Calculated properties

N in place of one Si atom 4.9 Å below the Ni/Si-terminated NiSi(111) surface (axes b < a < c) was studied in rev-vdW-DF2, where its z(N) − z(top atoms of clean surface) equals -5.01 Å, its shift of N from its lattice site equals 0.71 Å, its N–Si nearest-neighbour distance equals 1.92 Å, its N–Ni nearest-neighbour distance equals 1.96 Å, its Bader net atomic charge Q(N) equals -1.50 e and its largest host-lattice atomic displacement u_max equals 0.38 Å.